At the RPA@r2SCAN level, orthorhombic Fe2 Nb3 V3 [Fmmm] (ordered, space group Fmmm, 50% unlike pairs) shows an energy measured from that of the Fmmm ordering with an unlike-pair fraction of 75% of -13.29 meV atom⁻¹.